DFT results

## tetragonal rutile SnO₂, substitutional Ca on the Sn site (Ca_Sn), charge -1, spin 1/2, about Cs symmetry, nucleus: Sn with 6 O at 1.96 to 2.14 Å, 2.14 Å from the atom with the most spin
PBEsol on HSE06 geometries results
remark: the isotropic part lacks core polarization
Fermi contact term of the ¹¹⁹Sn hyperfine interaction: 147 MHz
¹¹⁹Sn dipolar hyperfine coupling T (A∥ = a_iso + 2T): 3.35 MHz